one-shot HSE06 on r²SCAN+rVV10 orbitals and geometries predicts that a freestanding (111)-oriented Hf0.5Zr0.5O2 thin film 10 cation layers thick, cut from the ferroelectric orthorhombic Pca2_1 phase (polar axis along c, alternating Hf and Zr planes, 4 H2O adsorbed on each surface and 1 H⁺ transferred from the positive to the negative surface per 45 Å² cell) (remark: not checked against measurements) has a surface energy (mean of both faces, relative to the crystal and free H2O at 0 K) of -0.17 J/m², a ΔE vs. bulk m-phase (P21/c) and free H2O at 0 K of 42.5 meV per cation, a bulk energy difference ΔE, parent phase minus monoclinic (P21/c) phase of 66.1 meV per cation and an E_ads(H2O) per cell vs. the bare slab (negative = favourable) of -9.031 eV.